SnCuO₂ (tin copper oxide) (space group P4mm), nanosheet, 1 monolayer by PBE+D3(BJ) -> WF 5.09 eV
LiGa₃ intermetallic (space group Pm3̄m), (111) surface, 9.3 Å thick film by PBEsol -> WF 4.08 eV
hexagonal close-packed Ni, (0001) surface, 14.1 Å thick film by PBEsol -> WF 5.23 eV [expt.: Ni (Fm-3m): work function = 5.35 eV]
TiSi2, (001) film, about 8 Å thick, with Nb for the outermost Ti by PBEsol -> WF 4.07 eV
ZrNiGe2 (space group Pmn21), (100) surface, 5.9 Å film by r2SCAN -> WF 4.22 eV
Ta₂CS, thin film exposing the (112̄0) face, approximately 8 Å thick, indexed in the ordered unit cell, with B on the outermost C sites by PBE -> WF 4.35 eV
Nb₂C (niobium carbide) (space group P3̄m1), (112̄0) surface, 12.5 Å thick film by LDA -> WF 3.69 eV
LaNi₂Si₂ (lanthanum nickel silicide), thin film exposing the (100) face, approximately 8 Å thick, indexed in the ordered unit cell, with Y on the outermost La sites by RPBE -> WF 4.16 eV
TaNbC₂ (tantalum niobium carbide) (space group P6̄m2), (112̄0) surface, 7.6 Å thick film by PW91 -> WF 3.84 eV
Ta₃CN₂ (space group Amm2), (010) surface, 13.8 Å thick film by PBE -> WF 4.42 eV
PtCoO₂ (platinum cobalt oxide) (space group R3̄m), (112̄0) surface, 8.4 Å thick film by PBE+U -> WF 4.67 eV
Ti (space group Fm-3m), (001) surface, 12.3 Å film by PBE -> WF 4.02 eV [expt.: Ti (hcp, P63/mmc): work function = 4.33 eV]